First-principles data

DFT-PBEsol run on SiO2(101) (α-cristobalite, 4.9 single silanols/nm²), band of the Si-O stretch of OH bonded to Si (mixed with the bend of OH bonded to Si; motion of the slab's own bonds; one mode per cell) at the reacting site before the step O-Hf(OMe)3* + H2S → O-Hf(OMe)2(SH)* + MeOH (earlier: Hf(OMe)4 monomer binds at O-H and loses OMe as MeOH), 1.6 nm² per periodic cell (remark: such values missed their lab check in r2SCAN+rVV10) finished: harmonic vibrational frequency = 989 1/cm